Computed values

r²SCAN predicts that Hf4Ni4Si5Ge3 [Cm] has a bulk elastic modulus of 162 GPa.
PET-OMAD-S (machine-learned potential) gives YSc4 [No. 139] a bulk elastic modulus of 47 GPa.
MACE-MPA-0 (machine-learned potential) predicts that Y2Co3Rh [No. 166] (remark: not the ground state) has a bulk elastic modulus of 111 GPa.
PET-OMat-S (machine-learned potential) predicts that ScPdNi4 [No. 216] has a bulk elastic modulus of 159 GPa.